Computed values

When a C atom (in C6H6N; bonded to H and 2 C; one of 5 alike) of reacted aniline (split into C7H9N (with CH3 from the slab, with no bond to the surface) and H (on O)) on α-cristobalite SiO2(101) with 4.9 OCH3 per nm² (coverage 0.61 per nm²) is calculated with PBEsol ΔSCF on r2SCAN+rVV10 geometries (remark: not checked against measurements; other products may be lower), the C 1s BE shift vs. C bound to H and 2 C in aniline vapor, averaged over 5 such atoms is -0.85 eV. We ran PBEsol on r2SCAN+rVV10 geometries on an m-HfO₂ (1̄11) slab in vacuum (P21/c, 6 cation layers) (bare, doped with 2 N for O and 1 O vacancy per 44 Å² cell, dopants in the second cation layer) (remark: the same calculation in r2SCAN+rVV10 missed its lab check; includes a move of the O vacancy to the surface) and found that its dopant segregation energy with respect to the film centre (negative if favourable) is -0.415 eV per N.